Computed values

Calculations on monoclinic Hf₂SSeTe₂ (Cm, #8) (-2% isotropic strain within the (100) plane) with PBE+D3(BJ) yield a distance from Hf to its farthest first-shell neighbor of 2.873 Å and a strain perpendicular to the (100) plane of 0.891 %.
With PBE, we obtain for HfWO4 (P21) a distance from Hf to its farthest first-shell neighbor of 2.238 Å.
With r2SCAN, we obtain for orthorhombic ordered Hf₀.₇₅Zr₀.₂₅N (Imm2, #44) a distance from Hf to its farthest first-shell neighbor of 2.271 Å.
Calculations on orthorhombic ordered Hf₀.₅Zr₀.₅ (Cmmm, #65) with PBE yield a distance from Hf to its farthest first-shell neighbor of 3.204 Å.